1. AcHMgTl (#129): r²SCAN states at the Fermi level per eV per atom of its element (Ac 6d) 0.54, states at the Fermi level per eV per atom of its element (Ac 5f) 0.11, states at the Fermi level per eV per atom of its element (Tl 6s) 0.014, states at the Fermi level per eV per atom of its element (Tl 6p) 0.80, states at the Fermi level per eV per atom of its element (H 1s) 0.016
2. GaSnSr (#187): r²SCAN states at the Fermi level per eV per atom of its element (Sr 4d) 0.47, states at the Fermi level per eV per atom of its element (Ga 4s) 0.072, states at the Fermi level per eV per atom of its element (Ga 4p) 0.28, states at the Fermi level per eV per atom of its element (Sn 5s) 0.052, states at the Fermi level per eV per atom of its element (Sn 5p) 0.18
3. BaPdScSe₃ (#62): r²SCAN+rVV10 states at the Fermi level per eV per atom of its element (Ba 5d) 0.078, states at the Fermi level per eV per atom of its element (Pd 4d) 0.71, states at the Fermi level per eV per atom of its element (Sc 3d) 0.11, states at the Fermi level per eV per atom of its element (Se 4p) 0.27
4. Ni₂RhZn₆ (#164): r²SCAN states at the Fermi level per eV per atom of its element (Ni 3d) 0.81, states at the Fermi level per eV per atom of its element (Rh 4d) 0.76, states at the Fermi level per eV per atom of its element (Zn 3d) 0.010
5. Mo₃S₄Te₄W (#187): r²SCAN+rVV10 states at the Fermi level per eV per atom of its element (W 5d) 0.035, states at the Fermi level per eV per atom of its element (Mo 4d) 0.10, states at the Fermi level per eV per atom of its element (Te 5s) 0.00, states at the Fermi level per eV per atom of its element (Te 5p) 0.19, states at the Fermi level per eV per atom of its element (S 3p) 0.005
6. CaW2Al4 (I4/mmm): r²SCAN states at the Fermi level per eV per atom of its element (Ca 3d) 0.22, states at the Fermi level per eV per atom of its element (W 5d) 1.17, states at the Fermi level per eV per atom of its element (Al 3p) 0.15
7. Ni3VSe2S2 (Cmm2): r²SCAN states at the Fermi level per eV per atom of its element (Ni 3d) 0.60, states at the Fermi level per eV per atom of its element (V 3d) 0.25, states at the Fermi level per eV per atom of its element (Se 4p) 0.16, states at the Fermi level per eV per atom of its element (S 3p) 0.13
8. Mn₄O₁₂YZn₃ (#204): r²SCAN+U states at the Fermi level per eV per atom of its element (Y 4d) 0.002, states at the Fermi level per eV per atom of its element (Zn 3d) 0.004, states at the Fermi level per eV per atom of its element (Mn 3d) 0.29, states at the Fermi level per eV per atom of its element (O 2p) 0.061